DFT results

AuTiZr2 (space group P4/mmm); HISS (remark: without LO-TO splitting); highest Γ-point phonon frequency: 244 cm-1